Calculations on AlAs (F-43m) with C on 6.25% of the Al sites (1.4×10²¹ cm⁻³) (periodic array of neutral dopants, at the undoped r2SCAN lattice, site symmetry -43m) with r2SCAN (remark: not checked against measurements) yield an average C nearest-neighbor distance of 2.176 angstrom, a deviation of the carbon position from the ideal site of 0.00 angstrom, a supercell magnetic moment per dopant atom of 0.88 Bohr magnetons and a mean nearest-neighbour distance at the substitution site in the pristine host of 2.459 angstrom.